[r2SCAN] cubic Y-Pd-Sn compound YPd4Sn12 [Im-3] (remark: metallic, and in good metals electrons carry most of the heat): B/G = 5.89, longitudinal wave velocity = 3.56 km/s, transverse sound velocity = 1.33 km/s, Debye sound velocity vD = 1.50 km/s, TD = 154 K, theoretical minimum κL = 0.41 W m-1 K-1
[r2SCAN] cubic TiSb (titanium monoantimonide) [P213] (remark: metallic, and in good metals electrons carry most of the heat): B/G = 1.91, longitudinal wave velocity = 5.12 km/s, transverse sound velocity = 2.84 km/s, Debye sound velocity vD = 3.17 km/s, TD = 349 K, theoretical minimum κL = 0.83 W m-1 K-1